At the HSE06 hybrid DFT level, the (010) surface of Na2PtS2 [Immm] (9.9 Å film) shows an electron affinity χ of 4.53 eV.
According to DFT (PBEsol), boron incorporated on the carbon sublattice in tetragonal U2RuC2 [I4/mmm] (site fraction 1/10) has a cell length a of 3.403 Å, a unit-cell parameter c of 12.34 Å, a mean distance between the dopant and its 6 nearest neighbours of 2.389 Å and a volume change per atom of 0.509 %.